Calculated properties

| compound | space group | system | functional | remark | result |
|---|---|---|---|---|---|
| ordered InTe0.25Se0.5S0.25 | P3m1, no. 156 | - | PET-OMat-S+D3(BJ) (machine-learned potential) | without LO-TO splitting | highest zone-center phonon 243 cm-1 |
| SnPbSe2Te | - | atomically thin sheet | WC | doubtful | work function 5.1 eV |
| Ge2CO2 | - | atomically thin sheet, -1.5% biaxial strain in its plane | PBE+D3 | - | electron affinity 6.1 eV |
| HfSe2 (hafnium selenide) | - | atomically thin sheet | PW91 | - | ionization potential 5.6 eV |
| PtS2 (platinum sulfide) | - | atomically thin sheet | HSEsol | - | calculated band gap 2.6 eV |
| RuCoSi4 (ruthenium cobalt silicide) | P4/mmm, no. 123 | - | r2SCAN | - | density of states within about 0.2 eV of the Fermi level 0.357 states/eV per atom |
| WVN2 (tungsten vanadium nitride) | P3m1, no. 156 | +5.4% shear strain between [1-100] and [11-20] | revPBE | - | density of states within about 0.2 eV of the Fermi level 0.874 states/eV per atom; energy relative to the unstrained cell 8.009 meV/atom; shear stress 3.912 GPa |
| HfWO5 (hafnium tungsten oxide) | Pmc21, no. 26 | - | PET-OMat-S (machine-learned potential) | - | volume 18 Å³/atom |
| ordered AgInSe0.5Te1.5 | Pm, no. 6 | Pm order with 50% unlike pairs | PBE+D3(BJ) | doubtful: it includes the strain energy of another functional's geometry | formation energy -0.2 eV/atom |
| MgNb2O6 (magnesium niobium oxide) | P-421m, no. 113 | - | optB88-vdW | doubtful: it includes the strain energy of another functional's geometry | energy relative to the P42/mnm order 3.621 meV/atom |
| Si2GeSb4 | P21/m | - | PBEsol | - | volume 31 Å³/atom |
| MgSn3Cd2O6 (magnesium tin cadmium oxide) | P4mm, no. 99 | at 4.5 GPa | PBE+D3(BJ) | doubtful: the gap is so narrow that the bands may be inverted | hole mass (harmonic mean over directions) 0.693 m_e |